DFT results

Within r2SCAN, Cu2(PO4)F [C2/c] is found to have a highest mode slope of 5.1 cm-1/GPa, a highest mode Gruneisen parameter of 0.58 and a bulk modulus of 130 GPa. Within r²SCAN + spin-orbit coupling, kravtsovite (PdAg2S) (remark: The undoped crystal's own electrons and holes change the coefficient by 10 μV/K or more up to 10²¹ per cm³ at 300 K, up to 10²¹ at 600 K and up to 10²¹ at 900 K, and the second set's often at heavier doping and lower temperature too. Those values, of which some even have their sign reversed, hang on the overlap, and on giving electrons and holes the same relaxation time. r2SCAN can close a real gap. HSE06 gives these bands no gap) is found to have a undoped Seebeck coefficient (c, 300 K) of 0 μV/K, a undoped Seebeck coefficient (c, 600 K) of -1 μV/K and a undoped Seebeck coefficient (c, 900 K) of -2 μV/K. Within r²SCAN+rVV10, Rb3NaTh2S6 [C2/m] (at 600 K) is found to have a median free path (heat carriers) of 11 nm, a median speed (heat carriers) of 1.8 km/s and a median lifetime (heat carriers) of 5.1 ps. Electrons in Ta2O5 [Pmmn] was studied in HSE06 + spin-orbit coupling, where its Seebeck coefficient at 300 K (doping 1e+18 per cm³) equals -514 μV/K, its Seebeck coefficient at 300 K (doping 1e+19 per cm³) equals -318 μV/K, its Seebeck coefficient at 300 K (doping 1e+20 per cm³) equals -142 μV/K and its Seebeck coefficient at 300 K (doping 1e+21 per cm³) equals -43 μV/K.